formula; system; method; remark; quadrupole coupling C_Q of ¹⁷O [MHz]
low-density amorphous InGaZnO4 (5.53 g/cm³); O atom (bonded to 1 Ga and 2 Zn at 1.84 to 1.96 Å), undefected host, quenched structure no. 1; r2SCAN with semicore states; "such values missed their lab check; a learned potential made the glass"; 4.22